DFT results

When lithium scandate (LiScO2) [P4_12_12] is calculated with MACE-MPA-0+D3(BJ) (machine-learned potential), the bulk modulus is 71 GPa.